DFT results

scandium copper silver oxide Sc₄Cu₃AgO₈ (#166) | HSE06 hybrid DFT | formation energy: -2.53 eV atom⁻¹
RbFeO₆I (112̄0) surface (#149), thickness t = 10.1 Å | r²SCAN+rVV10 (remark: doubtful: the run may have ended in a false, metastable or unconverged electronic or spin state) | electron affinity χ: 6.07 eV
intermetallic V₅MnFe₄ (110) surface (#123), thickness t = 6.0 Å | r2SCAN meta-GGA (remark: doubtful) | electron work function: 4.58 eV
ScHf4N4 (I4/m) | DFT (PBEsol) | bulk elastic modulus: 223 GPa